First-principles data

Zr2Co2NiPd [C2/m] was studied in HISS, where its theoretical bandgap energy equals 0.00 eV. TaNbSn [No. 107] was studied in r2SCAN, where its E_f equals -0.11 eV atom⁻¹.